DFT results

a regular Ge-Ge bond with added H near the interface of nitrided GeO2 on Ge(001), 1.1 Å into the Ge from interface 2 / DFT-r2SCAN (remark: one site in one model; the passivant doesn't stay bonded at the defect; not checked against measurements) / energy gained on binding H from an interstitial site 7.2 Å deep in the Ge (positive if bound), with E$_F$ at the Ge valence-band maximum 1.36 eV / H binding energy referenced to an interstitial site 7.2 Å inside the Ge (Fermi level at the center of the Ge bandgap, positive if favorable) 1.36 eV